{"compound": "W₇Ta₁₇Ti₈", "space_group": "Fm3̄m", "method": "r2SCAN meta-GGA", "maximum magnetic moment on an individual atom [Bohr magnetons]": 0.83, "magnetization [T]": 0.14, "unsigned degree of spin polarisation at EF [%]": 7}
{"compound": "Ni₁₀La₆Br", "space_group": "Cmmm", "method": "r2SCAN meta-GGA", "maximum magnetic moment on an individual atom [Bohr magnetons]": 0.43, "magnetization [T]": 0.00, "unsigned degree of spin polarisation at EF [%]": 0.00, "min(E_non-FM) − EFM [meV per magnetic atom]": -5}
{"compound": "VCrO₂F₆", "space_group": "Cm", "method": "r²SCAN+rVV10", "remark": "the magnetic order is undecided", "maximum magnetic moment on an individual atom [Bohr magnetons]": 0.80, "magnetization [T]": 0.09}
{"compound": "ScZrCo2Si2", "space_group": "P-62m", "method": "r2SCAN meta-GGA", "maximum magnetic moment on an individual atom [Bohr magnetons]": 1.48, "magnetization [T]": 0.00, "unsigned degree of spin polarisation at EF [%]": 0.00, "min(E_non-FM) − EFM [meV per magnetic atom]": -9}
{"compound": "Bi₂MnGd", "space_group": "P4/nmm", "method": "r2SCAN meta-GGA", "maximum magnetic moment on an individual atom [Bohr magnetons]": 7.18, "magnetization [T]": 0.00, "unsigned degree of spin polarisation at EF [%]": 0.00, "min(E_non-FM) − EFM [meV per magnetic atom]": -58}
{"compound": "Gd4Lu2Al9SiO23N", "space_group": "C2", "method": "r2SCAN meta-GGA", "remark": "the magnetic order is undecided", "maximum magnetic moment on an individual atom [Bohr magnetons]": 6.87, "magnetization [T]": 0.00, "min(E_non-FM) − EFM [meV per magnetic atom]": -1}
{"compound": "Li2MnO2", "space_group": "Ibca", "method": "r²SCAN+U", "maximum magnetic moment on an individual atom [Bohr magnetons]": 3.87, "magnetization [T]": 0.00, "min(E_non-FM) − EFM [meV per magnetic atom]": -173}
{"compound": "Ni₇Y₇LiSiF₄₀", "space_group": "P1", "method": "r²SCAN+U", "remark": "the magnetic order is undecided", "maximum magnetic moment on an individual atom [Bohr magnetons]": 1.75, "magnetization [T]": 0.03, "min(E_non-FM) − EFM [meV per magnetic atom]": -6.9}
{"compound": "Pd₂MnBa₂", "space_group": "P3̄m1", "method": "r2SCAN meta-GGA", "maximum magnetic moment on an individual atom [Bohr magnetons]": 4.16, "magnetization [T]": 0.00, "unsigned degree of spin polarisation at EF [%]": 0.00, "min(E_non-FM) − EFM [meV per magnetic atom]": -80}
{"compound": "AuPd₆Na", "space_group": "Fm3̄m", "method": "r2SCAN meta-GGA", "remark": "the magnetic order is undecided", "maximum magnetic moment on an individual atom [Bohr magnetons]": 0.17, "magnetization [T]": 0.09, "unsigned degree of spin polarisation at EF [%]": 15, "min(E_non-FM) − EFM [meV per magnetic atom]": 1}
{"compound": "Cr₂Ni₈O₁₁", "space_group": "P3̄", "method": "r²SCAN+U", "maximum magnetic moment on an individual atom [Bohr magnetons]": 2.45, "magnetization [T]": 0.00, "min(E_non-FM) − EFM [meV per magnetic atom]": -85}
{"compound": "AlRh₂Fe₇", "space_group": "P4/mmm", "method": "r2SCAN meta-GGA", "maximum magnetic moment on an individual atom [Bohr magnetons]": 3.16, "magnetization [T]": 1.91, "unsigned degree of spin polarisation at EF [%]": 51, "min(E_non-FM) − EFM [meV per magnetic atom]": 15}